## Ge2 K2 O7 Zr1 (C2/c), Zr-site Nb, in the growth regime where the defect forms most readily
r2SCAN with HSE06 band edges results
defect formation energy E^f for a mid-gap Fermi level: -0.16 eV

## Ca1 O4 Zn3 (Cm), Ca-site La, in the growth regime where the defect forms most readily
r2SCAN with HSE06 band edges results
remark: further charges may be stable
defect formation energy E^f for a mid-gap Fermi level: -0.62 eV